DFT results

We ran PBEsol+D3 on a freestanding sheet of PbSiCS [R3m, rhombohedral] (1 layer) and found that its cleavage energy is 0.3 J/m².

When the (0001) surface of C40 CrSi2 [P6222] (8.4 Å film) is calculated with LAK, the work function is 4.2 eV. When CrSi2 (P6222) is measured, the work function is 3.9 eV (approximate mid-value of reported values).

We ran LDA on the LiGaO2(0 0 1) surface [P41212, tetragonal] (9.6 Å film) and found that its ionization potential is 6.7 eV.

When a sheet of FePSe3 [R-3] (2 layers) is calculated with LDA (remark: doubtful), the ionization potential is 5.0 eV.

When Pt3Se4Te2 [P3m1, trigonal] is calculated with vdW-DF-cx, the density of states within about 0.2 eV of the Fermi level is 0.349 states/eV per atom.

When Sn substituting for Sb in Ga4Sb3P [P-43m] (16.7% Sn) is calculated with PBE, the density of states within about 0.4 eV of the Fermi level is 0.189 states/eV per atom.

When ordered Cd0.5Hg0.5S [Pmn21, orthorhombic] is calculated with HSE06@PBE, the calculated smallest direct gap is 1.220 eV.

We ran r2SCAN on TaNbVN3 [P3m1, trigonal] and found that its density of states within about 0.4 eV of the Fermi level is 0.114 states/eV per atom.

We ran PBEsol on the TiNbP2(1 0 0) surface [Imm2, orthorhombic] (8.3 Å film) and found that its work function is 4.6 eV.

We ran LDA on ordered ScGa0.5Al0.5O3 [R3, rhombohedral] and found that its lattice constant a is 5.061 Å and its lattice constant c is 13.61 Å.

We ran RPBE on Cd2Ag2AsPO8 [Amm2] (remark: doubtful: it includes the strain energy of another functional's geometry) and found that its energy of mixing from CdAgPO4 and CdAgAsO4 in the Cmcm structure is 4.425 meV/atom.

We ran r2SCAN on Mo substituting for Nb (site 2 of 2) in NbSiC2 [P3m1] (1 in 8) and found that its substitution energy is 0.9 eV.

We ran MEAM (force field) on the Pt(1 1 1) surface [Fm-3m, cubic] (16.0 Å film) and found that its surface energy is 1.7 J/m². In the lab, Pt (Fm-3m) shows a mean surface energy of 2.28 J/m² (at the melting point).

We ran PBE on a neutral Ge vacancy (site 6 of 8) in SnSi3Ge4 [Cm] (48-atom cell) and found that its mean outward shift of the defect site's first shell of neighbours is -0.630 Å and its largest shift of a host atom is 2.178 Å.

We ran r²SCAN+D3(BJ) on the ordered ZrSi0.5Ge0.5(1 0 0) surface [Pmn21, orthorhombic] (7.6 Å film) and found that its density of states within about 0.2 eV of the Fermi level is 0.428 states/eV per atom.

We ran optB86b-vdW on the HfGeO4(1 0 0) surface [Cmmm, orthorhombic] (9.8 Å film) (remark: doubtful: it includes the strain energy of another functional's geometry) and found that its surface energy is 1.3 J/m².

When the BaCoNiAs2(1 0 0) surface [I-4m2, tetragonal] (4.0 Å film) is calculated with PBEsol, the work function is 4.3 eV.

We ran AM05 on an oxygen dopant on a nitrogen site (site 6 of 6) in Hf2TiNb3N6 [P3m1, trigonal] (4.17% O) and found that its density of states within about 0.4 eV of the Fermi level is 0.326 states/eV per atom.

When a chlorine dopant on a sulfur site in a sheet of NbS2 (1 in 24) is calculated with GFN1-xTB (tight binding), the density of states within about 0.4 eV of the Fermi level is 0.781 states/eV per atom.

When the ordered In0.5Ga0.5As0.5Sb0.5(11-20) surface [P3m1, trigonal] (4.4 Å film) is calculated with PBE+D4, the calculated band gap is 1.6 eV.

When a tellurium dopant on an antimony site (site 4 of 6) in InGaAlSb3 [Pmm2, orthorhombic] (1 in 12) is calculated with MACE-MPA-0 (machine-learned potential), the substitution energy is -0.1 eV.

We ran PBE on the MgHg2S2Se(11-20) surface [P3m1, trigonal] (8.5 Å film) and found that its calculated band gap is 1.2 eV.

We ran PBEsol on the Si3CGe2(11-20) surface [P3m1, trigonal] (3.6 Å film) and found that its electron affinity is 4.4 eV.

We ran PBE+D3(BJ) on a sheet of BiSb5Se3Te6 [Cm] (1 layer) and found that its formation energy is -0.1 eV per atom.